Q: What does r²SCAN + T-matrix and Boltzmann transport give for Er substituting for Si (ErSi) in zinc-blende SiC (charge -1, no free-carrier scattering) (remark: this method missed its lab check on dopants that give free carriers; the defect's scattering is probably a little low; rough, as it's largely extrapolated to long waves)?
A: The k_L (300 K, defect conc. 1e21 cm⁻³) is 47.3 W/m-K.